Simulation summary

crystal & system & theory & remark & Ru 3d5/2 BE (vs. E$_F$, one-point calibration to experiment) [eV] & Ru 3d5/2 CLS relative to the substrate component [eV] & Ru 3d5/2 XPS shift due to initial-state effects, measured from the substrate's own peak [eV] & final-state relaxation term in BE(Ru 3d5/2) − BE(substrate Ru 3d5/2) [eV] \\
\hline
(0001) face of ruthenium with 25% of its hcp hollows filled by oxygen in a 2×2 superstructure & surface Ru atom (bonded to 9 Ru, and to C of the adsorbate; 1.2 Å below the adsorbate-free surface's top heavy atom; one of 2 alike) beside intact adsorbed NiCp2, coverage = 0.99/nm2 & r2SCAN ΔSCF on r2SCAN+rVV10 geometries & its lab check passed, but had no case like this; partly dissociated, with a bond stretched by over 18% & 279.56 & -0.43 & -0.39 & -0.04 \\